a shorted capacitor of tetragonal (P4mm) PbTiO3 (001) between RuO2-ended SrRuO3(001) electrodes, 17 cation planes thick, ending in PbO, cubic perovskite SrRuO3 strained to fit the film, abrupt single-domain model, with Ba in place of all the outermost cations at its top interface, polarized away from the top interface by TASK on r2SCAN+rVV10 geometries (remark: not checked against measurements; sensitive to spin; a band edge is near the Fermi level in r2SCAN+rVV10, so carriers may spill into the film; a band edge is near the Fermi level in r2SCAN+rVV10, so carriers may spill into the film in the reference capacitor) → top-contact Schottky barrier for electrons minus that of the stoichiometric contact 0.26 eV
tetragonal (P4mm) BaTiO3(001) sandwiched between RuO2-terminated SrRuO3(001) electrodes under short-circuit conditions, 17 cation planes thick, ending in BaO, cubic perovskite SrRuO3 strained to fit the film, abrupt single-domain model, with Sr in place of all the outermost cations at its top interface, polarized toward the top interface by r2SCAN+rVV10 (remark: not checked against measurements; sensitive to spin; sensitive to spin in the reference capacitor) → top-contact Schottky barrier for electrons minus that of the stoichiometric contact 0.02 eV